Calculated properties

Q: What does LC-ωPBE-D3(BJ)/SMD//B3LYP-D4 give for neutral hydrolysis in water of the Hf–O bond in the Hf silicate cluster model HfF3–OSi(OH)3 (pure-water hydrolysis, 3 explicit water molecules added) (remark: this method missed its lab check; the metal has fewer neighbors than in many solids, so may react far more easily than its film; the metal may hold too few waters; ωB97M-V's barriers on metals are below measured ones; forms with a further bridge, which can be much lower, were left out)?
A: The Gibbs energy barrier at 25 °C (largest rise from the reactants or any minimum reached first) is 62.0 kJ/mol and the log10 of the Eyring rate per bond in s⁻¹ (25 °C, in pure water) is 1.9.

Task: estimate the ωB97X-D3(BJ) result for the TS for gas-phase protolytic ligand exchange between RhCl3 and (CH3)3CNH2 forming Rh((CH3)3CNH)Cl2 with release of HCl (along the singlet reaction coordinate).
Answer: magnitude of the imaginary frequency 159 cm-1 and total Hirshfeld charge on the first reactant's atoms -0.07 e

Task: estimate the DFT-r2SCAN result for the complex formed by Sr incorporated on the Hf sublattice and C incorporated on the O sublattice in ordered Hf0.5Zr0.5O2 (Pc) (ordered alloy, ground-state structure in each charge state) (remark: its two charges lie on unlike sites or axes; not checked against measurements).
Answer: transition level above valence band (-1/-2) 2.71 eV, pressure coefficient of the transition level's height above the valence band (-1/-2) 9 meV/GPa and pressure coefficient of the transition level's depth below the conduction band (-1/-2) 4 meV/GPa

Task: estimate the PBEsol on HSE06 geometries result for Li on Al's site next to interstitial H in wurtzite AlN (P63mc) (charge +1, spin 1, about Cs symmetry, nucleus: N with 4 Al at 1.88 to 1.90 Å, 2.92 Å from the atom with the most spin, mean of 2 alike) (remark: the ground state is unsure).
Answer: isotropic ¹⁴N hyperfine coupling a 0.62 MHz, axial ¹⁴N hyperfine coupling b (A∥ = a + 2b) 1.30 MHz, quadrupole coupling eQVzz/h of ¹⁴N 0.19 MHz and net spin on the atom (in its Voronoi cell) 0.049 electrons